Simulation summary

Task: estimate the DFT-r2SCAN result for a dilute Cu solute in rock-salt TiC in Fm-3m.
Answer: misfit volume of Cu 9.7 Å³ and ΔH_sol(saturation) − ΔH_sol(elemental reference) 0.00 eV